Q: What does N12 give for MnCoGe (No. 63)?
A: The calculated band-gap energy is 0.00 eV.